[PET-OMat-S (machine-learned potential)] TaNbVC2 in R3m, P_C center (next to 3 Ta and 3 V), 1 in 14: substitution energy = 1.24 eV